DFT results

Within r²SCAN, a Si vacancy near the interface of Al2O3 on 4H-SiC(0001) (5.9 Å into the 4H-SiC from interface 1, the Si face, (0001), of 4H-SiC against Al2O3, at a site bonded to 4 C) (remark: one site in one model; shallow levels aren't counted; the defect moves or rebonds away from this site) is found to have a stable charge with the Fermi level at the VBM of 4H-SiC of 2 e and a stable charge with the Fermi level at the CBM of 4H-SiC of -3 e. Within r²SCAN, a near-interface H-decorated N_C defect in the polar-face SiO2/4H-SiC stack (3.9 Å from the SiO2/4H-SiC(0001) Si-face interface (interface 1), on the 4H-SiC side) (remark: one site in one model; shallow levels aren't counted; the passivant doesn't stay bonded at the defect; its depth differs with its charge) is found to have a stable charge with the Fermi level at the VBM of 4H-SiC of 2 e and a stable charge with the Fermi level at the CBM of 4H-SiC of 0.00 e.